Simulation summary

1. bare C54-TiSi2(001), (1-ethyl-1,4-cyclohexadiene)(ethylbenzene)ruthenium adsorbed, 1.57 nm² cell: r2SCAN+rVV10 (remark: the adsorbed molecule has a nearly broken bond; the slab has a lower form) shortest distance from the molecule's Ru to the surface's Si 2.25 Å, shortest distance from the molecule's H to the surface's Ti 1.92 Å, shortest distance from the molecule's C to the surface's Ti 2.41 Å, maximum relative elongation of the molecule's Ru–C bonds on adsorption 82 %, Bader charge of the adsorbate -1.23 e
2. Si(110) at 1 ML H coverage (one H on every top-layer Si), RuO4 adsorbed, simulation cell cross-section 1.25 nm²: r2SCAN+rVV10 (remark: a lower, reacted state exists; an electron probably moves on adsorption) shortest distance from the molecule's Ru to the surface's Si 3.89 Å